DFT-r2SCAN predicts that the (100) facet of Cu-Ag compound CuAg$_5$ in No. 123 (top layer a half layer of CuAg$_2$, then 3 Ag) has a surface energy of 1.11 J/m2.
DFT-r2SCAN gives the (001) surface of SmIrSb in Pnma (ending in Sm over IrSb) a surface energy of 1.41 J/m2.